DFT results

Within transition-state theory on rev-vdW-DF2//r2SCAN+rVV10, isopropoxodimethylaluminium adsorbed on a full inhibitor layer of acetic acid (bound by AcOH + OH* → C2H3O2* + H2O; 3.4 per nm²), less one molecule per cell, on amorphous SiO2 surface with an OH density of 4.1 nm⁻² (supercell area 1.45 nm², p_gas = 10 Pa) (remark: not checked against measurements; one patch of a glass that a learned potential made; the slab has a lower form; with estimated vibrations) is found to have a log10(equilibrium coverage) of the molecularly adsorbed species at 250 °C, as a fraction of sites and with reactions neglected of -4.3.
(cyclopentadienyl)trimethoxohafnium adsorbed on a full inhibitor layer of bis(dimethylamino)dimethylsilane (bound by SiMe2(NMe2)2 → SiC6H17N2* + ½ H2; 1.9 per nm²) on bare Ru(0001) surface (supercell area 1.57 nm², p_gas = 10 Pa) was studied in transition-state theory on r2SCAN+rVV10 (remark: not checked against measurements; with estimated vibrations), where its log10(equilibrium coverage) of the molecularly adsorbed species at 250 °C, as a fraction of sites and with reactions neglected equals -7.8.
MoOF4 adsorbed on a full inhibitor layer of acetylacetone (enol) (bound by Hacac + NH2* → C5H7O2* + NH3; 3.4 per nm²) on a-Si3N4 with 4.3 NH2/nm² and 4.3 NH/nm² (supercell area 1.16 nm², p_gas = 10 Pa) was studied in transition-state theory on optB88-vdW//r2SCAN+rVV10 (remark: not checked against measurements; one patch of a glass that a learned potential made; the slab has a lower form; with estimated vibrations), where its log10(equilibrium coverage) of the molecularly adsorbed species at 400 °C, as a fraction of sites and with reactions neglected equals -2.9.
Within transition-state theory on rev-vdW-DF2//r2SCAN+rVV10, HfI4 adsorbed on bare W(110) surface (supercell area 1.13 nm², p_gas = 10 Pa) (remark: this method missed its lab check on desorption) is found to have a log10(equilibrium coverage) of the molecularly adsorbed species at 250 °C, as a fraction of sites and with reactions neglected of 0.0.
Within transition-state theory on optB88-vdW//r2SCAN+rVV10, dimethylbis(methylcyclopentadienyl)hafnium adsorbed on a full inhibitor layer of (dimethylamino)trimethylsilane (bound by SiMe3(NMe2) + H* → SiC3H9* + C2H7N; 2.5 per nm²), less one molecule per cell, on amorphous HfO2 surface with an OH density of 6.7 nm⁻² (supercell area 1.19 nm², p_gas = 10 Pa) (remark: not checked against measurements; one patch of a glass that a learned potential made; with estimated vibrations) is found to have a log10(equilibrium coverage) of the molecularly adsorbed species at 250 °C, as a fraction of sites and with reactions neglected of -2.6.